DFT results

Formula & Space group & Case & Theory & Result \\
\hline
rhombohedral CsS$_3$SeTi$_2$ & R$\bar{3}$m, no. 166 & - & PBE & E$_f$ -1.4 eV/atom \\
hexagonal Ra-Au-Bi compound RaAuBi & P6$_3$/mmc, no. 194 & (11$\bar{2}$0) surface & r²SCAN+rVV10 & γ$_{surf}$ 0.7 J m⁻² \\